First-principles data

wurtzite AlN (P63mc), Ge on Al's site next to Ge on Al's site, charge -1, spin 1/2, about Cs symmetry, nucleus: Al with 4 N at 1.85 to 1.89 Å, 5.0 Å from the atom with the most spin
functional: r2SCAN on HSE06 geometries
remark: this charge is never the stable one; the isotropic part lacks core polarization
isotropic ²⁷Al hyperfine coupling a: 14.0 MHz
axial ²⁷Al hyperfine coupling b (A∥ = a + 2b): 0.74 MHz